Calculated properties

- Ni3Cd2Sn2 in C2/m: r²SCAN (remark: doubtful: it includes the strain energy of another functional's geometry) formation energy -0.02 eV per atom
- ordered KTa₀.₅Nb₀.₅O₃ in R3m: GGA-PBE formation energy -2.69 eV per atom